According to detailed balance with unit sticking on r²SCAN+rVV10//rev-vdW-DF2, adsorbed SiHCl3 on Ni(111) (remark: the same calculation in rev-vdW-DF2 missed its lab check on binding energies; some starts fell apart, so it may be short-lived) has a log10 of the rate constant for desorption in s⁻¹ at 200 °C of 10.6, a log10 of the rate constant for desorption in s⁻¹ at 300 °C of 11.5 and a log10 of the rate constant for desorption in s⁻¹ at 400 °C of 12.0.

According to detailed balance with unit sticking on RPBE//rev-vdW-DF2, CH2CCCCH2 on Co/Si-terminated CoSi2(110) (remark: the same calculation in rev-vdW-DF2 missed its lab check on binding energies) has a log10 of the rate constant for desorption in s⁻¹ at 200 °C of 0.5, a log10 of the rate constant for desorption in s⁻¹ at 300 °C of 3.9 and a log10 of the rate constant for desorption in s⁻¹ at 400 °C of 6.2.

At the detailed balance with unit sticking on r²SCAN+rVV10//rev-vdW-DF2 level, SiI3CH3 adsorbed on Si-terminated tetragonal WSi2(112) (remark: the same calculation in rev-vdW-DF2 missed its lab check on binding energies) shows a log10 of the rate constant for desorption in s⁻¹ at 200 °C of 9.5, a log10 of the rate constant for desorption in s⁻¹ at 300 °C of 10.8 and a log10 of the rate constant for desorption in s⁻¹ at 400 °C of 11.6.

At the detailed balance with unit sticking on r²SCAN+rVV10//rev-vdW-DF2 level, SiH3Cl(ads) on the mixed Si–Ti termination of C54-TiSi2(131) (unit cell edges a < b < c) (remark: the same calculation in rev-vdW-DF2 missed its lab check on binding energies; some starts fell apart, so it may be short-lived) shows a log10 of the rate constant for desorption in s⁻¹ at 200 °C of -0.4, a log10 of the rate constant for desorption in s⁻¹ at 300 °C of 2.5 and a log10 of the rate constant for desorption in s⁻¹ at 400 °C of 4.5.